Simulation summary

tetragonal NiPt2Ti (space group I4/mmm, tetragonal)
functional: r2SCAN
density of states within about 0.4 eV of the Fermi level: 0.784 states/eV per atom

cubic Ag5La (space group F-43m, cubic)
functional: PET-OMAD-S (machine-learned potential)
lowest optical phonon at the zone centre (negative if imaginary): 51.47 cm⁻¹

trigonal Co7Cu2Ru3 (space group P3m1, trigonal)
functional: PBEsol
density: 10.19 g/cm³
mean distance to the nearest neighbour: 2.469 Å
lattice constant a: 2.562 Å
lattice constant c: 24.15 Å
mean distance from the Cu site to its 12 nearest neighbours: 2.539 Å

K3SiH7 (space group P4/mbm)
functional: r2SCAN
volume: 13.8 Å³/atom

monoclinic TiPbGeO5 (space group C2/c, monoclinic), at 4 GPa
functional: r2SCAN
lattice constant a: 6.772 Å
lattice constant b: 9.073 Å
lattice constant c: 7.176 Å
density: 6.685 g/cm³
mean distance to the nearest neighbour: 1.867 Å
longest distance from O to its first shell of neighbours: 1.996 Å

orthorhombic Ag4RbFr3 (space group Pmmm, orthorhombic)
functional: r2SCAN
bulk modulus: 9 GPa

monoclinic Co4V3NbSi4 (space group Pm, monoclinic)
functional: r2SCAN
mean distance from the Nb site to its 11 nearest neighbours: 2.685 Å

hexagonal SnSc3N2 (space group P6_3/mmc, hexagonal)
functional: HSE06
volume: 14.9 Å³/atom

trigonal OsBaGeO6 (space group P-31m, trigonal)
functional: PBEsol
energy of formation: -1.66 eV/atom

In2Ga2SSe3 (space group Pm), -3.6% biaxial strain in the (001) plane, other dimensions held
functional: N12-SX
theoretical band gap: 2.24 eV

Ga4BP5 (space group R3m)
functional: PBEsol
energy of formation: -0.26 eV/atom

tetragonal PbMnSr (space group P4/nmm, tetragonal)
functional: PBEsol
remark: not the ground state
bulk modulus: 38 GPa

orthorhombic ZnCs2Cl3F2 (space group Amm2, orthorhombic), +1% strain along the [010] axis, no transverse cell relaxation
functional: PBEsol
density of states within about 0.2 eV of the Fermi level: 0.922 states/eV per atom
energy relative to the unstrained cell: 0.057 meV/atom
uniaxial stress, positive in tension: 0.169 GPa

cubic ScRb3F6 (space group Fm-3m, cubic)
functional: HSE06
volume: 20.3 Å³/atom

monoclinic ScIn2BiTe6 (space group Cm, monoclinic)
functional: r2SCAN+D3(BJ)
theoretical band gap: 0.36 eV

NaCl-type NpN
functional: HSE06
remark: doubtful
volume: 15.0 Å³/atom

rhombohedral Li2GeF6 (space group R3, rhombohedral)
functional: PBEsol
bulk modulus: 40 GPa

trigonal AcLi2NaP2 (space group P-3m1, trigonal), +1.6% strain along the [0001] axis, no transverse cell relaxation
functional: HSE06
theoretical smallest direct gap: 1.837 eV
median energy of the optical transitions: 4.811 eV
energy relative to the unstrained cell: 1.436 meV/atom
uniaxial stress, positive in tension: 1.496 GPa

triclinic Si2S3Se (space group P1, triclinic), P1 ordered phase
functional: rev-vdW-DF2
energy relative to the Cm order: -0.011 meV/atom

tetragonal CrSrLi2O4 (space group I-42m, tetragonal)
functional: PBEsol
net moment: 0.25 μB/atom

β-Be3N2, (0001) in-plane biaxial strain of -1.5%
functional: r2SCAN
hole mass (harmonic mean over directions): 0.786 m_e
energy relative to the unstrained cell: 6.165 meV/atom
mean in-plane stress, positive in tension: -9.572 GPa

orthorhombic Ag4Au3Sr2 (space group Fmmm, orthorhombic)
functional: r2SCAN
remark: doubtful: it includes the strain energy of another functional's geometry
energy of formation: -0.34 eV/atom

Ba6Ni5O15 (space group R32)
functional: optB88-vdW
remark: doubtful: it includes the strain energy of another functional's geometry
energy of formation: -2.15 eV/atom

Sn3S3Se2Te (space group P3m1), -0.8% biaxial strain in the (0001) plane
functional: BEEF-vdW
remark: doubtful: the average over energy may be far from the value at the Fermi level itself, and can even change the other way
density of states within about 0.2 eV of the Fermi level: 0.153 states/eV per atom